crystal	case	functional	remark	result
RuO(chd) adsorbed on Ru(0001)	chd: 1,3-cyclohexadiene	r²SCAN+rVV10//rev-vdW-DF2	the same calculation in rev-vdW-DF2 missed its lab check	formation energy referenced to solid Ru and gas-phase CH4, H2O and H2 5.60 eV
O-site N dopant in a-InGaZnO4 (270 K/ps quench)	E_F at CBM, vs. ½N2 and ½O2, original O-site coordination: 1 Ga (1.82 Å) + 2 In (2.14, 2.32 Å)	DFT-r2SCAN	a learned potential made the glass; not checked against measurements, and a related check on crystals missed; one site in one model	formation energy of the defect in the +1 charge state 4.64 eV; formation energy of the defect in the -1 charge state 3.80 eV
Mo(EtCp)2 adsorbed on Mo(110)	-	r²SCAN+rVV10//rev-vdW-DF2	the same calculation in rev-vdW-DF2 missed its lab check	formation energy w.r.t. Mo(s) + CH4(g) + H2(g) 11.55 eV
ZnF/Rh(111) adsorption system	-	RPBE//rev-vdW-DF2	the same calculation in rev-vdW-DF2 missed its lab check	formation energy w.r.t. Zn(s) + HF(g) + H2(g) -0.95 eV